Computed values

- m-hafnium oxide, Li-In pair (Liᵢ–In(Hf)), charge -1, spin 1/2, about C1 symmetry, nucleus: Hf with 7 O at 2.07 to 2.24 Å and 1 Li at 2.53 Å, with the most spin: HSE (remark: hardly checked against measurements for such a metal; this charge is never the stable one; the orbital term is left out, and may be large; the isotropic part lacks core polarization) ¹⁷⁷Hf Fermi contact hyperfine interaction -28.2 MHz, dipolar ¹⁷⁷Hf hyperfine coupling constant T (A∥ = a_iso + 2T) 7.84 MHz
- ordered Hf₀.₅Zr₀.₅O₂ (No. 7), Y-Y pair (Y(Zr)–Y(Hf)), polar orthorhombic phase, Hf and Zr in alternate (001) planes, charge -1, spin 1/2, about C1 symmetry, nucleus: Hf with 7 O at 2.06 to 2.22 Å, 2.12 Å from the atom with the most spin: HSE (remark: this charge is never the stable one; the isotropic part lacks core polarization) ¹⁷⁷Hf Fermi contact hyperfine interaction -18.6 MHz, dipolar ¹⁷⁷Hf hyperfine coupling constant T (A∥ = a_iso + 2T) -0.64 MHz
- zircon-type hafnium silicate, F-B pair (F(O)–B(Si)), charge -1, spin 1/2, about Cs symmetry, nucleus: Hf with 7 O at 2.09 to 2.32 Å and 1 F at 2.18 Å, 3.39 Å from the atom with the most spin: PBEsol on HSE06 geometries (remark: this charge is never the stable one; the isotropic part lacks core polarization) ¹⁷⁷Hf Fermi contact hyperfine interaction 30.7 MHz, dipolar ¹⁷⁷Hf hyperfine coupling constant T (A∥ = a_iso + 2T) 1.46 MHz